Ca₂Au₂Pb (P4/mbm), (100) slab, 11.7 Å film by DFT-LDA => mean nearest-neighbour (NN) spacing 2.889 Å, height difference between the highest and lowest nuclei in the film 10.09 Å, shortest interatomic distance 2.795 Å
NaAlSi (P4/nmm), (100) slab, 4.1 Å film by DFT-LDA => mean nearest-neighbour (NN) spacing 2.563 Å, height difference between the highest and lowest nuclei in the film 2.210 Å, shortest interatomic distance 2.420 Å
InScAl₂O₆ (P2₁/c), (001) slab, 5.1 Å film by GGA-PBE => mean nearest-neighbour (NN) spacing 1.863 Å, height difference between the highest and lowest nuclei in the film 4.409 Å, shortest interatomic distance 1.738 Å
CrMoCN (P-6m2), (11-20) slab, 4.2 Å film by GGA-PBEsol (remark: doubtful) => mean nearest-neighbour (NN) spacing 1.944 Å, height difference between the highest and lowest nuclei in the film 2.653 Å, shortest interatomic distance 1.853 Å
2H-TaS₂ (P6₃/mmc), two-dimensional crystal, 1 layer by PBE+D3(BJ) => mean nearest-neighbour (NN) spacing 2.472 Å, distance between the outermost atomic planes 3.135 Å, lattice constant a 3.312 Å
TaSiC₂ (P3m1), (11-20) slab, 8.0 Å film by GGA-PBEsol => mean nearest-neighbour (NN) spacing 1.912 Å, height difference between the highest and lowest nuclei in the film 6.939 Å, shortest interatomic distance 1.793 Å
LuN, (001) surface slab, about 10 Å thick, with Ti for the outermost Lu by GGA-PBE => mean nearest-neighbour (NN) spacing 2.088 Å, distance between the outermost atomic planes 6.763 Å, nearest-neighbour distance from a substitution site to the rest of the slab 1.963 Å
FeNiB₂ (P2₁/m), (010) slab, 6.0 Å film by GGA-PBEsol (remark: doubtful) => mean nearest-neighbour (NN) spacing 1.909 Å, height difference between the highest and lowest nuclei in the film 4.437 Å, shortest interatomic distance 1.752 Å
ZrWN₂ (P-6m2), (11-20) slab, 7.3 Å film by GGA-PBE => mean nearest-neighbour (NN) spacing 2.094 Å, height difference between the highest and lowest nuclei in the film 6.181 Å, shortest interatomic distance 2.028 Å
ThCr2Si2-type BaFe₂As₂, (101) slab, 11.2 Å film by GGA-PBEsol (remark: doubtful) => mean nearest-neighbour (NN) spacing 2.474 Å, height difference between the highest and lowest nuclei in the film 10.11 Å, shortest interatomic distance 2.234 Å
SnCSi (P3m1), (11-20) surface, 5.5 Å film by GGA-PBEsol => mean nearest-neighbour (NN) spacing 1.985 Å, height difference between the highest and lowest nuclei in the film 4.593 Å, shortest interatomic distance 1.420 Å
B1 KF, (001) slab, 8.1 Å film by GGA-PBE => mean nearest-neighbour (NN) spacing 2.694 Å, height difference between the highest and lowest nuclei in the film 5.407 Å, shortest interatomic distance 2.684 Å
epsilon-GaSe, two-dimensional crystal, 3 layers by PBE+D3(BJ) => mean nearest-neighbour (NN) spacing 2.468 Å, distance between the outermost atomic planes 20.71 Å, mean interlayer spacing ⟨d⟩ 7.940 Å
K2ClBr (P4/mmm), (110) surface, 6.6 Å film by GGA-PBE => mean nearest-neighbour (NN) spacing 3.196 Å, height difference between the highest and lowest nuclei in the film 3.486 Å, shortest interatomic distance 3.112 Å
CoFe (Pm-3m), (110) slab, 8.0 Å film by GGA-PBEsol => mean nearest-neighbour (NN) spacing 2.377 Å, height difference between the highest and lowest nuclei in the film 5.992 Å, shortest interatomic distance 2.329 Å
In2GaAs3 (I-4m2), (100) surface, 6.3 Å film by GGA-PBEsol => mean nearest-neighbour (NN) spacing 2.555 Å, height difference between the highest and lowest nuclei in the film 4.818 Å, shortest interatomic distance 2.468 Å
ZnSnCTe (R3m), (11-20) surface, 3.8 Å film by GGA-PBEsol => mean nearest-neighbour (NN) spacing 2.132 Å, height difference between the highest and lowest nuclei in the film 2.865 Å, shortest interatomic distance 1.948 Å
GeBi₂Te₄ (R-3m), two-dimensional crystal, 2 layers by rev-vdW-DF2 => mean nearest-neighbour (NN) spacing 3.044 Å, distance between the outermost atomic planes 24.95 Å, mean interlayer spacing ⟨d⟩ 13.89 Å
NaAuSe (P63/mmc), (11-20) surface, 4.4 Å film by GGA-PBEsol => mean nearest-neighbour (NN) spacing 2.565 Å, height difference between the highest and lowest nuclei in the film 2.972 Å, shortest interatomic distance 2.411 Å
FeSi-type PtGa, (001) slab, 9.9 Å film by GGA-PBE => mean nearest-neighbour (NN) spacing 2.574 Å, height difference between the highest and lowest nuclei in the film 8.200 Å, shortest interatomic distance 2.524 Å
MoMn (Cmmm), (010) slab, 6.4 Å film by GGA-PBEsol (remark: doubtful) => mean nearest-neighbour (NN) spacing 2.515 Å, height difference between the highest and lowest nuclei in the film 4.255 Å, shortest interatomic distance 2.481 Å
Mn₂FeNi (P4mm), (110) slab, 3.5 Å film by GGA-PBEsol => mean nearest-neighbour (NN) spacing 2.408 Å, height difference between the highest and lowest nuclei in the film 2.052 Å, shortest interatomic distance 2.371 Å
Ga2PAs (Pmn21), (100) surface, 7.9 Å film by GGA-PBE => mean nearest-neighbour (NN) spacing 2.376 Å, height difference between the highest and lowest nuclei in the film 6.553 Å, shortest interatomic distance 2.324 Å
ZrTiO4 (I-4m2), (100) surface, 3.9 Å film by GGA-PBE => mean nearest-neighbour (NN) spacing 1.907 Å, height difference between the highest and lowest nuclei in the film 3.241 Å, shortest interatomic distance 1.789 Å